Calculated properties

When PdMnO$_{2}$ [No. 166] (constrained to the PdCoO$_{2}$ lattice) is calculated with DFT-r2SCAN, the mean NN distance is 1.924 Å and the mean distance between the manganese site and the 6 closest atoms is 1.909 Å.

When ordered OsSi$_{0.75}$Ge$_{0.25}$ [No. 146] (constrained to the V$_{4}$Si$_{3}$Ge lattice) is calculated with DFT-r2SCAN, the mean NN distance is 2.380 Å and the mean distance between the osmium site and the 13 closest atoms is 2.716 Å.

We ran DFT-r2SCAN on ordered In$_{0.5}$Al$_{0.5}$P$_{0.5}$As$_{0.5}$ [No. 25] (constrained to the InGaPAs lattice) and found that its mean NN distance is 2.456 Å and its mean distance between the aluminum site and the 4 closest atoms is 2.433 Å.

When FrBiBr$_{6}$ [No. 148] (+2.25% biaxial (11-20) strain at constant perpendicular cell length) is calculated with DFT-HSE06, the mean NN distance is 2.827 Å, the distance from bismuth to the closest atom in its first coordination shell is 2.662 Å and the longest Bi–neighbour distance in the first coordination sphere is 2.668 Å.

When SrCuSn$_{2}$Si [No. 107] (constrained to the SrPtSn$_{2}$Si lattice) is calculated with DFT-r2SCAN, the mean NN distance is 2.720 Å and the mean radius of the first coordination shell around the copper site is 2.355 Å.

When KNa2CdH5 [Immm] (on the lattice of KNa2MgH5) is calculated with DFT-r2SCAN, the mean NN distance is 2.160 Å and the mean distance between the cadmium site and the 6 closest atoms is 2.005 Å.

We ran DFT-r2SCAN on Y3GaSe2 [Immm] (+2% biaxial strain in the (001) plane, other dimensions held) and found that its mean NN distance is 2.930 Å, its distance from selenium to the closest atom in its first coordination shell is 2.953 Å and its longest Se–neighbour distance in the first coordination sphere is 2.969 Å.

When Zr$_{8}$Pd [No. 139] (constrained to the Ta$_{8}$Pd lattice) is calculated with DFT-PBEsol, the mean NN distance is 2.800 Å and the mean radius of the first coordination shell around the zirconium site is 2.948 Å.

When Hf$_{6}$PtAl$_{2}$ [No. 189] (-3% biaxial (11-20) strain at constant perpendicular cell length) is calculated with DFT-r2SCAN, the mean NN distance is 2.775 Å, the distance from hafnium to the closest atom in its first coordination shell is 2.658 Å and the longest Hf–neighbour distance in the first coordination sphere is 3.238 Å.

We ran DFT-r2SCAN on Sc$_{6}$P$_{3}$TeSe$_{2}$ [No. 12] (constrained to the Sc$_{6}$As$_{3}$TeSe$_{2}$ lattice) and found that its mean NN distance is 2.685 Å and its mean distance between the phosphorus site and the 6 closest atoms is 2.659 Å.

We ran DFT-r2SCAN on YbIn2Sb2 [P-3m1] (on the lattice of YbCd2Sb2) and found that its mean NN distance is 2.989 Å and its mean distance between the indium site and the 7 closest atoms is 3.158 Å.

When Pd$_{5}$Ge [No. 12] (constrained to the Ni$_{5}$Ge lattice) is calculated with DFT-r2SCAN, the mean NN distance is 2.456 Å and the mean distance between the palladium site and the 12 closest atoms is 2.488 Å.

When CaCu$_{4}$As$_{2}$ [No. 166] (sheared by +6.75% between the [0001] and [1-100] axes) is calculated with DFT-r2SCAN, the mean NN distance is 2.488 Å, the distance from copper to the closest atom in its first coordination shell is 2.398 Å and the longest Cu–neighbour distance in the first coordination sphere is 3.186 Å.

When Cd2I3Cl3 [C2] (+3% biaxial strain in the (001) plane, other dimensions held) is calculated with DFT-PBEsol, the mean NN distance is 2.575 Å, the distance from chlorine to the closest atom in its first coordination shell is 2.493 Å and the longest Cl–neighbour distance in the first coordination sphere is 2.561 Å.

We ran DFT-r2SCAN on defect chalcopyrite magnesium gallium selenide (constrained to the MgAl$_{2}$Se$_{4}$ lattice) and found that its mean NN distance is 2.442 Å and its mean distance between the gallium site and the 4 closest atoms is 2.419 Å.

When r-BN [R3m] (+3% uniaxial strain along [11-20], other dimensions held) is calculated with r²SCAN+rVV10, the mean NN distance is 1.452 Å, the distance from boron to the closest atom in its first coordination shell is 1.452 Å and the longest B–neighbour distance in the first coordination sphere is 1.474 Å.

When BeGePAs [No. 24] (constrained to the BeSnPAs lattice) is calculated with DFT-r2SCAN, the mean NN distance is 2.343 Å and the mean distance between the germanium site and the 4 closest atoms is 2.462 Å.

We ran r²SCAN+D3(BJ) on InGa$_{2}$Te$_{2}$Se [No. 8] (+3% biaxial (001) strain at constant perpendicular cell length) and found that its mean NN distance is 2.578 Å, its distance from selenium to the closest atom in its first coordination shell is 2.468 Å and its longest Se–neighbour distance in the first coordination sphere is 2.686 Å.

We ran DFT-r2SCAN on SrCa5O6 [C2/m] (-1.5% biaxial strain in the (001) plane, other dimensions held) and found that its mean NN distance is 2.355 Å, its distance from strontium to the closest atom in its first coordination shell is 2.470 Å and its longest Sr–neighbour distance in the first coordination sphere is 2.476 Å.

When LaPdPt4 [Cmmm] (on the lattice of LaPdNi4) is calculated with DFT-r2SCAN, the mean NN distance is 2.528 Å and the mean radius of the first coordination shell around the platinum site is 2.599 Å.

We ran DFT-r2SCAN on KCuCl$_{2}$ [No. 166] (+2% biaxial (0001) strain at constant perpendicular cell length) and found that its mean NN distance is 2.367 Å, its distance from copper to the closest atom in its first coordination shell is 2.096 Å and its longest Cu–neighbour distance in the first coordination sphere is 2.096 Å.

When GaAl$_{2}$BN$_{4}$ [No. 82] (-3% biaxial (001) strain at constant perpendicular cell length) is calculated with DFT-PBEsol, the mean NN distance is 1.691 Å, the distance from boron to the closest atom in its first coordination shell is 1.584 Å and the longest B–neighbour distance in the first coordination sphere is 1.584 Å.

We ran DFT-HSE06 on indium arsenate [No. 82] (constrained to the InPO$_{4}$ lattice) and found that its mean NN distance is 1.743 Å and its mean distance between the arsenic site and the 4 closest atoms is 1.685 Å.

When ordered Sn$_{0.25}$Si$_{0.75}$O$_{2}$ [No. 47] (constrained to the GeSi$_{3}$O$_{8}$ lattice) is calculated with DFT-r2SCAN, the mean NN distance is 1.752 Å and the mean distance between the tin site and the 6 closest atoms is 1.921 Å.

When Fe$_{3}$Ga [No. 71] (+2% strain along [010], no Poisson relaxation) is calculated with DFT-r2SCAN, the mean NN distance is 2.481 Å, the distance from iron to the closest atom in its first coordination shell is 2.457 Å and the longest Fe–neighbour distance in the first coordination sphere is 3.073 Å.

When Pb$_{8}$Si$_{7}$C [No. 160] (constrained to the Sn$_{8}$Si$_{7}$C lattice) is calculated with DFT-r2SCAN, the mean NN distance is 2.470 Å and the mean radius of the first coordination shell around the lead site is 2.626 Å.

When MgYCu$_{2}$ [No. 225] (constrained to the MgScCu$_{2}$ lattice) is calculated with DFT-r2SCAN, the mean NN distance is 2.750 Å and the mean distance between the yttrium site and the 8 closest atoms is 2.750 Å.

We ran DFT-r2SCAN on HfTiSi [No. 129] (+2.4% strain along [110], no Poisson relaxation) and found that its mean NN distance is 2.696 Å, its distance from hafnium to the closest atom in its first coordination shell is 2.751 Å and its longest Hf–neighbour distance in the first coordination sphere is 2.812 Å.

We ran DFT-r2SCAN on Y$_{6}$MoO$_{12}$ [No. 148] (sheared by +3% between the [11-20] and [1-100] axes) and found that its mean NN distance is 2.092 Å, its distance from oxygen to the closest atom in its first coordination shell is 1.924 Å and its longest O–neighbour distance in the first coordination sphere is 2.290 Å.

We ran DFT-r2SCAN on Au$_{3}$Ag$_{4}$ [No. 71] (+3.6% strain along [010], no Poisson relaxation) and found that its mean NN distance is 2.876 Å, its distance from silver to the closest atom in its first coordination shell is 2.876 Å and its longest Ag–neighbour distance in the first coordination sphere is 2.973 Å.

When Sc4HfCu [P4/mmm] (on the lattice of Sc4HfAg) is calculated with DFT-r2SCAN, the mean NN distance is 3.012 Å and the mean distance between the copper site and the 12 closest atoms is 2.946 Å.

When Ga$_{5}$N$_{4}$As [No. 119] (constrained to the Al$_{5}$N$_{4}$As lattice) is calculated with DFT-r2SCAN, the mean NN distance is 1.970 Å and the mean radius of the first coordination shell around the gallium site is 1.935 Å.